Crystal & Method & Remark & Result \\
\hline
Si$_{1-x}$Ge$_{x}$ (x = 0.90625)/Zn$_{0.875}$Cd$_{0.125}$S$_{0.5}$Se$_{0.3125}$Te$_{0.1875}$ heterojunction, pseudomorphic on GaAs(110) & HSE06 + spin-orbit coupling & this method failed a lab check: barrier for electrons & conduction band step from Si$_{0.09375}$Ge$_{0.90625}$ to Zn$_{0.875}$Cd$_{0.125}$S$_{0.5}$Se$_{0.3125}$Te$_{0.1875}$ -0.0144 eV \\
In$_{0.9375}$Ga$_{0.0625}$As$_{0.9375}$Sb$_{0.0625}$/In$_{0.3125}$Al$_{0.1875}$Ga$_{0.5}$As$_{0.8125}$Sb$_{0.1875}$ heterojunction, pseudomorphic on InAs(001) & HSE06 + spin-orbit coupling & - & conduction band step from In$_{0.9375}$Ga$_{0.0625}$As$_{0.9375}$Sb$_{0.0625}$ to In$_{0.3125}$Al$_{0.1875}$Ga$_{0.5}$As$_{0.8125}$Sb$_{0.1875}$ 0.390 eV; valence band step from In$_{0.3125}$Al$_{0.1875}$Ga$_{0.5}$As$_{0.8125}$Sb$_{0.1875}$ to In$_{0.9375}$Ga$_{0.0625}$As$_{0.9375}$Sb$_{0.0625}$ -0.141 eV; calculated bandgap of In$_{0.9375}$Ga$_{0.0625}$As$_{0.9375}$Sb$_{0.0625}$ 0.202 eV; calculated bandgap of In$_{0.3125}$Al$_{0.1875}$Ga$_{0.5}$As$_{0.8125}$Sb$_{0.1875}$ 0.451 eV \\
KTaO3/BaSn0.25Ti0.75O3 on Ba0.5Pb0.5Zr0.5Ti0.5O3(001) & a dielectric-dependent hybrid + spin-orbit coupling & this method failed a lab check: barrier for electrons & conduction band step from KTaO$_{3}$ to BaSn$_{0.25}$Ti$_{0.75}$O$_{3}$ -0.227 eV \\
β-Al$_{0.25}$In$_{0.25}$Ga$_{1.5}$O$_{3}$/β-Ga$_{2}$O$_{3}$ heterojunction, pseudomorphic on β-Al$_{0.25}$In$_{0.25}$Ga$_{1.5}$O$_{3}$(010) & a dielectric-dependent hybrid + spin-orbit coupling & - & conduction band step from β-Al$_{0.25}$In$_{0.25}$Ga$_{1.5}$O$_{3}$ to β-Ga$_{2}$O$_{3}$ -0.0241 eV; calculated bandgap of β-Al$_{0.25}$In$_{0.25}$Ga$_{1.5}$O$_{3}$ 4.94 eV; calculated bandgap of β-Ga$_{2}$O$_{3}$ 4.92 eV \\
In$_{x}$Ga$_{1-x}$Sb (x = 0.25)/AlP$_{1-x}$Sb$_{x}$ (x = 0.9375) heterojunction, pseudomorphic on In$_{0.25}$Ga$_{0.75}$Sb(001) & HSE06 + spin-orbit coupling & - & conduction band step from In$_{0.25}$Ga$_{0.75}$Sb to AlP$_{0.0625}$Sb$_{0.9375}$ 0.554 eV; valence band step from AlP$_{0.0625}$Sb$_{0.9375}$ to In$_{0.25}$Ga$_{0.75}$Sb 0.447 eV; calculated bandgap of In$_{0.25}$Ga$_{0.75}$Sb 0.320 eV; calculated bandgap of AlP$_{0.0625}$Sb$_{0.9375}$ 1.32 eV \\
SrZrO$_{3}$/BiScO$_{3}$ heterojunction, pseudomorphic on LaInO$_{3}$(001) & a dielectric-dependent hybrid + spin-orbit coupling & this method failed a lab check: barrier for electrons & conduction band step from SrZrO$_{3}$ to BiScO$_{3}$ -1.42 eV \\
AlAs$_{1-x}$Sb$_{x}$ (x = 0.5)/GaAs$_{1-x}$Sb$_{x}$ (x = 0.5) heterojunction, pseudomorphic on GaAs$_{0.5}$Sb$_{0.5}$(001) & HSE06 + spin-orbit coupling & - & conduction band step from AlAs$_{0.5}$Sb$_{0.5}$ to GaAs$_{0.5}$Sb$_{0.5}$ -0.370 eV; valence band step from GaAs$_{0.5}$Sb$_{0.5}$ to AlAs$_{0.5}$Sb$_{0.5}$ -0.442 eV; calculated bandgap of AlAs$_{0.5}$Sb$_{0.5}$ 1.57 eV; calculated bandgap of GaAs$_{0.5}$Sb$_{0.5}$ 0.754 eV \\
Al$_{x}$Ga$_{1-x}$N (x = 0.375)/AlN heterojunction, pseudomorphic on AlN(0001) & HSE06 + spin-orbit coupling & - & conduction band step from Al$_{0.375}$Ga$_{0.625}$N to AlN 0.968 eV; calculated bandgap of Al$_{0.375}$Ga$_{0.625}$N 4.13 eV; calculated bandgap of AlN 5.64 eV \\
In$_{0.4375}$Ga$_{0.5625}$As$_{0.625}$Sb$_{0.375}$/InAs$_{1-x}$P$_{x}$ (x = 0.6875) heterojunction, pseudomorphic on InAs(001) & HSE06 + spin-orbit coupling & - & conduction band step from In$_{0.4375}$Ga$_{0.5625}$As$_{0.625}$Sb$_{0.375}$ to InAs$_{0.3125}$P$_{0.6875}$ 0.0370 eV; valence band step from InAs$_{0.3125}$P$_{0.6875}$ to In$_{0.4375}$Ga$_{0.5625}$As$_{0.625}$Sb$_{0.375}$ 0.494 eV; calculated bandgap of In$_{0.4375}$Ga$_{0.5625}$As$_{0.625}$Sb$_{0.375}$ 0.239 eV; calculated bandgap of InAs$_{0.3125}$P$_{0.6875}$ 0.770 eV \\
InAs$_{1-x}$Sb$_{x}$ (x = 0.9375)/In$_{x}$Ga$_{1-x}$Sb (x = 0.5625) heterojunction, pseudomorphic on In$_{0.5625}$Ga$_{0.4375}$Sb(110) & HSE06 + spin-orbit coupling & - & conduction band step from InAs$_{0.0625}$Sb$_{0.9375}$ to In$_{0.5625}$Ga$_{0.4375}$Sb -0.0213 eV; calculated bandgap of In$_{0.5625}$Ga$_{0.4375}$Sb 0.176 eV \\
K$_{x}$Ag$_{1-x}$NbO$_{3}$ (x = 0.5)/KNbO$_{3}$ heterojunction, pseudomorphic on KTa$_{0.5}$Sb$_{0.5}$O$_{3}$(001) & a dielectric-dependent hybrid + spin-orbit coupling & this method failed a lab check: barrier for electrons & conduction band step from K$_{0.5}$Ag$_{0.5}$NbO$_{3}$ to KNbO$_{3}$ -0.0595 eV \\
AlAs$_{1-x}$Sb$_{x}$ (x = 0.9375)/InAs heterojunction, pseudomorphic on GaSb(001) & HSE06 + spin-orbit coupling & - & conduction band step from AlAs$_{0.0625}$Sb$_{0.9375}$ to InAs -1.40 eV; valence band step from InAs to AlAs$_{0.0625}$Sb$_{0.9375}$ 0.164 eV; calculated bandgap of AlAs$_{0.0625}$Sb$_{0.9375}$ 1.50 eV; calculated bandgap of InAs 0.263 eV \\
β-Al1.5In0.5O3/β-Ga2O3 on β-AlIn0.25Ga0.75O3(−201) & a dielectric-dependent hybrid + spin-orbit coupling & - & conduction band step from β-Al$_{1.5}$In$_{0.5}$O$_{3}$ to β-Ga$_{2}$O$_{3}$ -0.978 eV; calculated bandgap of β-Al$_{1.5}$In$_{0.5}$O$_{3}$ 6.12 eV; calculated bandgap of β-Ga$_{2}$O$_{3}$ 5.10 eV \\
LaLuO$_{3}$/SrSnO$_{3}$ heterojunction, pseudomorphic on BaSn$_{0.75}$Ti$_{0.25}$O$_{3}$(001) & a dielectric-dependent hybrid + spin-orbit coupling & this method failed a lab check: barrier for electrons & conduction band step from LaLuO$_{3}$ to SrSnO$_{3}$ -3.48 eV \\
Hg$_{0.4375}$Cd$_{0.125}$Mg$_{0.4375}$S/Si$_{1-x}$Ge$_{x}$ (x = 0.90625) heterojunction, pseudomorphic on Ge(110) & HSE06 + spin-orbit coupling & this method failed a lab check: barrier for electrons & conduction band step from Hg$_{0.4375}$Cd$_{0.125}$Mg$_{0.4375}$S to Si$_{0.09375}$Ge$_{0.90625}$ 0.350 eV \\
Al0.625Ga0.375N/Al0.5Ga0.5N on GaN(0001) & HSE06 + spin-orbit coupling & - & conduction band step from Al$_{0.625}$Ga$_{0.375}$N to Al$_{0.5}$Ga$_{0.5}$N -0.170 eV; calculated bandgap of Al$_{0.625}$Ga$_{0.375}$N 4.31 eV; calculated bandgap of Al$_{0.5}$Ga$_{0.5}$N 4.12 eV \\
In$_{x}$Al$_{1-x}$As (x = 0.3125)/InAs$_{1-x}$P$_{x}$ (x = 0.625) heterojunction, pseudomorphic on In$_{0.5625}$Al$_{0.4375}$As(001) & HSE06 + spin-orbit coupling & - & conduction band step from In$_{0.3125}$Al$_{0.6875}$As to InAs$_{0.375}$P$_{0.625}$ -0.664 eV; valence band step from InAs$_{0.375}$P$_{0.625}$ to In$_{0.3125}$Al$_{0.6875}$As -0.0569 eV; calculated bandgap of In$_{0.3125}$Al$_{0.6875}$As 1.67 eV; calculated bandgap of InAs$_{0.375}$P$_{0.625}$ 0.953 eV \\
Si/Si$_{0.75}$Ge$_{0.15625}$Sn$_{0.09375}$ heterojunction, pseudomorphic on Si$_{0.75}$Ge$_{0.15625}$Sn$_{0.09375}$(001) & HSE06 + spin-orbit coupling & - & conduction band step from Si to Si$_{0.75}$Ge$_{0.15625}$Sn$_{0.09375}$ 0.323 eV; valence band step from Si$_{0.75}$Ge$_{0.15625}$Sn$_{0.09375}$ to Si -0.207 eV; calculated bandgap of Si 0.708 eV \\
In0.25Al0.0625Ga0.6875As/In0.25Ga0.75As0.3125P0.6875 on AlAs0.875P0.125(001) & HSE06 + spin-orbit coupling & - & conduction band step from In$_{0.25}$Al$_{0.0625}$Ga$_{0.6875}$As to In$_{0.25}$Ga$_{0.75}$As$_{0.3125}$P$_{0.6875}$ 0.327 eV; valence band step from In$_{0.25}$Ga$_{0.75}$As$_{0.3125}$P$_{0.6875}$ to In$_{0.25}$Al$_{0.0625}$Ga$_{0.6875}$As 0.343 eV; calculated bandgap of In$_{0.25}$Al$_{0.0625}$Ga$_{0.6875}$As 1.06 eV; calculated bandgap of In$_{0.25}$Ga$_{0.75}$As$_{0.3125}$P$_{0.6875}$ 1.73 eV \\
Al$_{x}$Ga$_{1-x}$N (x = 0.1875)/Al$_{x}$Ga$_{1-x}$N (x = 0.5) heterojunction, pseudomorphic on Al$_{0.1875}$Ga$_{0.8125}$N(0001) & HSE06 + spin-orbit coupling & - & conduction band step from Al$_{0.1875}$Ga$_{0.8125}$N to Al$_{0.5}$Ga$_{0.5}$N 0.361 eV; calculated bandgap of Al$_{0.1875}$Ga$_{0.8125}$N 3.60 eV; calculated bandgap of Al$_{0.5}$Ga$_{0.5}$N 4.20 eV \\
BaHf$_{x}$Sn$_{1-x}$O$_{3}$ (x = 0.25)/BaZrO$_{3}$ heterojunction, pseudomorphic on BaSnO$_{3}$(001) & a dielectric-dependent hybrid + spin-orbit coupling & this method failed a lab check: barrier for electrons & conduction band step from BaHf$_{0.25}$Sn$_{0.75}$O$_{3}$ to BaZrO$_{3}$ 0.817 eV \\
Cd$_{x}$Mg$_{1-x}$Se (x = 0.3125)/Hg$_{x}$Mg$_{1-x}$S (x = 0.6875) heterojunction, pseudomorphic on MgS$_{0.3125}$Se$_{0.6875}$(001) & HSE06 + spin-orbit coupling & - & conduction band step from Cd$_{0.3125}$Mg$_{0.6875}$Se to Hg$_{0.6875}$Mg$_{0.3125}$S -1.18 eV; valence band step from Hg$_{0.6875}$Mg$_{0.3125}$S to Cd$_{0.3125}$Mg$_{0.6875}$Se -0.181 eV; calculated bandgap of Cd$_{0.3125}$Mg$_{0.6875}$Se 2.69 eV; calculated bandgap of Hg$_{0.6875}$Mg$_{0.3125}$S 1.33 eV \\
In$_{x}$Ga$_{1-x}$As (x = 0.5)/In$_{0.6875}$Al$_{0.3125}$As$_{0.1875}$P$_{0.8125}$ heterojunction, pseudomorphic on InP(001) & HSE06 + spin-orbit coupling & - & conduction band step from In$_{0.5}$Ga$_{0.5}$As to In$_{0.6875}$Al$_{0.3125}$As$_{0.1875}$P$_{0.8125}$ 0.623 eV; valence band step from In$_{0.6875}$Al$_{0.3125}$As$_{0.1875}$P$_{0.8125}$ to In$_{0.5}$Ga$_{0.5}$As 0.423 eV; calculated bandgap of In$_{0.5}$Ga$_{0.5}$As 0.652 eV; calculated bandgap of In$_{0.6875}$Al$_{0.3125}$As$_{0.1875}$P$_{0.8125}$ 1.70 eV \\
InSb/In$_{x}$Al$_{1-x}$Sb (x = 0.625) heterojunction, pseudomorphic on InSb(001) & HSE06 + spin-orbit coupling & - & conduction band step from InSb to In$_{0.625}$Al$_{0.375}$Sb 0.378 eV; valence band step from In$_{0.625}$Al$_{0.375}$Sb to InSb 0.0730 eV; calculated bandgap of InSb 0.0771 eV; calculated bandgap of In$_{0.625}$Al$_{0.375}$Sb 0.528 eV \\